First-principles data

Task: estimate the HSE06 result for Rh5Pd (110) (P4/mmm, no. 123) (7.6 Å thin film).
Answer: computed band gap 0.00 eV

Q: What does WC give for Ag14GaGe (Amm2)?
A: The density of states within about 0.4 eV of the Fermi level is 0.284 states/eV per atom.

Q: What does PBEsol give for Vac(Ta) (q = 0) in TaNbC (P3m1, no. 156) (27-atom supercell)?
A: The density of states within about 0.4 eV of the Fermi level is 0.484 states/eV per atom.

Task: estimate the r²SCAN+D3(BJ) result for a nanosheet of HfSn2S2Se4 (C2/m, no. 12) (number of layers: 2).
Answer: electron affinity 5.56 eV